Crystal	Symmetry	Theory	Remark	Net magnetic moment [μB per atom]
K3B2V3O12	P-62m	PBE+U	-	0.00
monoclinic VNb2TaO8	P2/m	PBE	doubtful	0.23